DFT results

compound; case; method; remark; ΔEB(O 1s, initial state) with respect to the pristine-film O average [eV]; initial-state O 1s core-level shift (CLS) from the same atom's binding energy in the pristine structure [eV]
a-Ga-Zn-O (cation ratio Ga:Zn = 2:1); "O atom (neighbours Ga at 1.83 Å (which has 3 O), Ga at 1.84 Å (4 O), Zn at 2.05 Å (4 O); 2.84 Å from the defect) at interstitial H (charge -1; as H on metal; nearest metals Ga at 1.6 Å, Zn at 2.1 Å, Zn at 2.8 Å, Ga at 2.9 Å and Zn at 3.5 Å)"; r²SCAN; "not checked against measurements; a learned potential made the glass; usually not the lowest form at this charge; includes a lasting rearrangement of the glass; without the cell's charged background, about 0.2 eV higher per unit of positive charge; with the core hole its sign may differ"; -0.34; -0.44
a-In-Ga-O (cation ratio In:Ga = 1:1); "O atom (bonded to 3 In and 1 Ga; 2.86 Å from the defect) at an O vacancy holding one H (charge -1; as H on metal; the missing O was bonded to 2 In and 2 Ga; nearest metals Ga at 1.9 Å, In at 2.1 Å, In at 2.2 Å, Ga at 2.3 Å and Ga at 3.6 Å)"; r²SCAN; "not checked against measurements; a learned potential made the glass; metals trap two of the electrons, and in HSE06 such forms are almost never as stable as charge +1; without the cell's charged background, about 0.2 eV higher per unit of positive charge; with the core hole its sign may differ"; -0.25; 0.21
a-Ga-Zn-O (cation ratio Ga:Zn = 1:1); "O atom (bonded to 2 Ga and 1 Zn; 2.50 Å from the defect) at interstitial H (charge +1; as a hydroxyl; nearest metals Ga at 2.3 Å, Zn at 2.4 Å, Zn at 2.5 Å, Ga at 2.7 Å and Ga at 2.8 Å)"; r²SCAN; "not checked against measurements; a learned potential made the glass; without the cell's charged background, about 0.2 eV higher per unit of positive charge; with the core hole its sign may differ"; -0.08; 0.15
amorphous In-Zn oxide (In:Zn = 1:5); "O atom (bonded to 4 Zn; 3.44 Å from the defect) at interstitial H (charge +1; as a hydroxyl; nearest metals Zn at 2.4 Å, Zn at 2.4 Å, Zn at 2.5 Å, Zn at 2.6 Å and Zn at 2.7 Å)"; r²SCAN; "not checked against measurements; a learned potential made the glass; includes a lasting rearrangement of the glass; without the cell's charged background, about 0.2 eV higher per unit of positive charge; with the core hole its sign may differ"; -0.04; -0.13
a-In-Zn-O (cation ratio In:Zn = 1:1); "O atom (bonded to 3 In and 1 Zn; 2.58 Å from the defect) at an O vacancy (charge +2; the missing O was bonded to 2 In and 2 Zn; nearest metals Zn at 2.1 Å, In at 2.3 Å, Zn at 2.5 Å, In at 3.0 Å and In at 3.6 Å)"; r²SCAN; "not checked against measurements; a learned potential made the glass; includes a lasting rearrangement of the glass; without the cell's charged background, about 0.2 eV higher per unit of positive charge; with the core hole its sign may differ"; 0.61; 0.43
amorphous 3:1:2 indium-gallium-zinc oxide; "O atom (bonded to 3 In and 1 Zn; 3.62 Å from the defect) at interstitial H (charge -1; as a hydroxyl; nearest metals Ga at 2.3 Å, In at 2.6 Å, In at 2.8 Å, In at 2.8 Å and Ga at 3.0 Å)"; r²SCAN; "not checked against measurements; a learned potential made the glass; it may ionize in a larger cell; metals trap two of the electrons, and in HSE06 such forms are almost never as stable as charge +1; without the cell's charged background, about 0.2 eV higher per unit of positive charge; with the core hole its sign may differ"; -0.23; 0.15
amorphous In-Ga-Zn oxide (In:Ga:Zn = 1:4:1); "O atom (bonded to 2 Ga and 1 Zn; to 1 In and 2 Ga without the defect; 3.99 Å from the defect) at an O vacancy (charge 0; the missing O was bonded to 1 In and 2 Ga; nearest metals In at 1.2 Å, Ga at 1.6 Å, Ga at 3.2 Å, Ga at 3.3 Å and Ga at 3.4 Å)"; r²SCAN; "not checked against measurements; a learned potential made the glass; includes a lasting rearrangement of the glass; with the core hole its sign may differ"; -0.68; -0.34
a-In-Ga-O (cation ratio In:Ga = 2:1); "O atom (bonded to 3 In and 1 Ga; 3.93 Å from the defect) at an O vacancy (charge 0; the missing O was bonded to 3 In; nearest metals In at 1.7 Å, In at 2.0 Å, In at 2.2 Å, In at 3.2 Å and In at 3.3 Å)"; r²SCAN; "not checked against measurements; a learned potential made the glass; with the core hole its sign may differ"; 0.29; -0.19